Computed values

Compound	Symmetry	Functional	Average DOS within approximately ±0.4 eV of the Fermi level [states/eV per atom]
Pd2Co2Ni2Si3	Amm2	SOGGA	0.771